DFT results

optB88-vdW//r²SCAN+rVV10 gives HfCl4 adsorbed on a full inhibitor layer of benzotriazole (bound by benzotriazole + OH* → C6H4N3* + H2O; 2.1 per nm²), less one molecule per cell, on non-crystalline SiO2 with 4.1 surface OH groups per square nanometer (1.45 nm² supercell) (remark: not checked against measurements; one patch of a glass that a learned potential made; the reference layer relaxed to a lower form; the slab has a lower form) a molecular adsorption energy (negative if bound) of -1.38 eV.